HSE predicts that ScAlO3 [R-3] has a computed smallest valence-to-conduction band separation at the same k-point of 6.47 eV.